La$_{4}$Bi$_{3}$Te in I4/mmm was studied in r2SCAN+rVV10, where its net moment equals 0.0 μB/atom.
KLiO in P4/nmm was studied in HSE, where its volume equals 13 Å³/atom.
A (0001) slab of NaBi$_{2}$Te$_{4}$ in R-3m was studied in r2SCAN+rVV10, where its surface energy equals 0.2 J/m2.
CaNiGa in P4/nmm was studied in GGA-PBEsol, where its volume equals 19 Å³/atom.